Simulation summary

LDA gives the (11-20) surface of ordered Ga$_{0.75}$Al$_{0.25}$N (No. 160) (slab thickness = 7.9 Å) (remark: doubtful: it includes the strain energy of another functional's geometry) a surface energy of 2.24 J/m^2.